First-principles data

r2SCAN meta-GGA gives the (100) surface of Lu2MgHfAs4 (space group I4/mmm) a work function of 4.08 eV. r2SCAN meta-GGA gives the (001) surface of MgPd4 (space group I4/m) a work function of 4.60 eV.